Computed values

r2SCAN+U predicts that monoclinic Fe2W2MoO12 (C2/c, No. 15) has a ΔHf of -1.96 eV atom⁻¹.